Simulation summary

[GW (G0W0@r²SCAN)] GeNO2 (Pm, no. 6): computed widest gap near the Fermi level = 6.004 eV, computed gap between filled and empty levels = 6.004 eV
[HSE06+D3] Bi2SSeTe (C2/m, no. 12): mean distance from Te to its 3 nearest neighbours = 3.012 Å, mean distance from Se to its 3 nearest neighbours = 2.836 Å
[PBEsol] La4Ni3Bi8 (P-4m2), Pb substituting for Bi (site 2 of 4), 1 in 16: density of states within about 0.4 eV of the Fermi level = 0.701 states/eV per atom
[BEEF-vdW] Ge5SiSn6 (P3m1, no. 156), Sb_{Sn} center (site 4 of 6), 1/24 substitution: density of states within about 0.4 eV of the Fermi level = 0.203 states/eV per atom